We ran r2SCAN meta-GGA on Sr2BiFeO6 in P21/c, #14 and found that its mean Fe spin magnetic moment including the spin polarization it induces is 4.8 Bohr magnetons.
We ran r2SCAN meta-GGA on FeAl3 in Cmcm, #63 (remark: With all its spins parallel, the crystal lies 17 meV per spin above this order in r2SCAN, which is far less than in the model. So its spins don't follow the model, and none of these values can be relied on) and found that its mean Fe spin magnetic moment including the spin polarization it induces is 0.63 Bohr magnetons.
When FeClF6 in P21 is calculated with r2SCAN+U+rVV10, the mean Fe spin magnetic moment including the spin polarization it induces is 5 Bohr magnetons.
We ran r2SCAN meta-GGA on Li3OsO4 in P2/c, #13 and found that its mean Os spin magnetic moment including the spin polarization it induces is 2.83 Bohr magnetons.